DFT results

When LaInN$_2$ [P4/mmm, tetragonal] is calculated with PET-OMat-S (machine-learned potential), the K$_0$ is 117 GPa.